Computed values

| formula | symmetry | observed | functional | formation enthalpy [eV per atom] |
|---|---|---|---|---|
| orthorhombic C₃GaSc₃ | #51 | - | r²SCAN+rVV10 | -0.58 |
| tetragonal NaO₂Sm | #141 | - | r2SCAN | -2.95 |
| tetragonal Ag₂BeGeS₄ | #82 | - | r2SCAN | -0.53 |
| monoclinic Mg₇O₆₄SrZn₅₆ | #8 | - | r2SCAN | -1.78 |
| monoclinic Br₄CsNbS | #5 | - | HSE06+D3 | -1.27 |
| hexagonal C₃Ca₃CoN₃ | #176 | - | r2SCAN | -0.73 |
| monoclinic O₅₆Se₇Te₁₆W | #8 | - | HSE06+D3 | -0.90 |
| LiSnTe2 | C2/c | - | r2SCAN | -0.56 |
| YNbN2 | Pnma | - | r2SCAN | -1.61 |
| Cu(C5H3O2N2)(N3) | C2/c | - | r²SCAN+rVV10 | -0.09 |
| monoclinic CoGe₄Ni₃ | #6 | - | r2SCAN | -0.22 |
| rhombohedral AlPSeZn | #160 | - | r2SCAN | -0.79 |
| diamond-cubic Ge | #227 | - | HSEsol | 0.00 |
| K2NiF4-type Rb2MgF4 | I4/mmm | - | r²SCAN+rVV10 | -3.42 |
| cubic Bi₅Se₈ | #216 | - | r²SCAN+rVV10 | -0.31 |
| NdDyC4 | C2/m | - | r2SCAN | -0.33 |
| orthorhombic bixbyite Mn₂O₃ | - | formation enthalpy -958 kJ/mol (orthorhombic) | r²SCAN+U | -2.02 |
| Cu2MgSiSe2S2 | Pmn21 | - | r²SCAN+rVV10 | -0.74 |
| ScHf3N2 | P63/mmc | - | r2SCAN | -1.28 |
| rhombohedral BiNaTe₂ | #166 | - | HSE06+D3 | -0.62 |
| Zr2V2C3 | C2/m | - | r2SCAN | -0.81 |
| kesterite-type Cu₂HgSe₄Sn | - | - | r²SCAN+rVV10 | -0.32 |
| orthorhombic CaPtSb | #62 | - | r²SCAN+rVV10 | -1.08 |
| rhombohedral AsGaSZn | #160 | - | r2SCAN | -0.68 |